According to r2SCAN on HSE06 geometries, the Si_Zr defect in m-zirconium dioxide (charge +1, spin 1/2, about C1 symmetry, nucleus: Zr with 7 O at 2.03 to 2.29 Å, 2.12 Å from the atom with the most spin) has a quadrupolar coupling constant of ⁹¹Zr of -20.4 MHz and a Voronoi atomic spin population ρ of -0.009 electrons.
According to HSE, the La_Zr defect in monoclinic HfZrO4 (HZO) in Pc, #7 (polar orthorhombic phase, Hf and Zr in alternate (001) planes, charge +2, spin 3/2, about C1 symmetry, nucleus: Zr with 7 O at 2.01 to 2.26 Å, 2.2 Å from the atom with the most spin) (remark: a lower, rearranged state exists; the ground state is unsure; the defect's images may have set the spin's place) has a quadrupolar coupling constant of ⁹¹Zr of 31.8 MHz, a ηQ of 0.58, a Voronoi atomic spin population ρ of -0.027 electrons, a site-projected net spin of s character (PAW sphere) of -0.004 electrons, a PAW-sphere p spin population of the atom of -0.001 electrons and a Nd↑ − Nd↓ in the atom's PAW sphere of -0.020 electrons.